1. pristine rhodium (111) substrate, surface Rh atom (bonded to 9 Rh, and to N of the adsorbate; 0.1 Å above the adsorbate-free surface's top heavy atom) beside intact adsorbed tBuNH2, coverage 1.01 per nm²: RPBE ΔSCF on r²SCAN+rVV10 geometries (remark: its lab check passed, but had no case like this) EB(Rh 3d5/2) (EF = 0, calibrated to one experimental line) 307.10 eV, Rh 3d5/2 BE shift from the substrate signal -0.12 eV